According to transition-state theory on optB88-vdW//r2SCAN+rVV10 (no better than guessing on published processes), the initial uptake of MoO2Cl2 with no inhibitor on bare Mo(110) versus 4H-SiC(0001), with one H on each top Si atom (precursor pressure of 10 Pa) (remark: r2SCAN+rVV10 missed its lab check on sticking probabilities; first steps on ideal surfaces, not a film's selectivity; the limits are for a further step that takes 1 s or no time; this approach missed its lab check on selectivity; uptake on Mo(110) may be too high) has a lower limit of log10 of the uptake rate on Mo(110) over that on H-terminated SiC (400 °C) of 11.0, a lower limit of log10 of the uptake rate on Mo(110) over that on H-terminated SiC (550 °C) of 9.8, a upper limit of log10 of the uptake rate on Mo(110) over that on H-terminated SiC (400 °C) of 12.5 and a upper limit of log10 of the uptake rate on Mo(110) over that on H-terminated SiC (550 °C) of 13.3.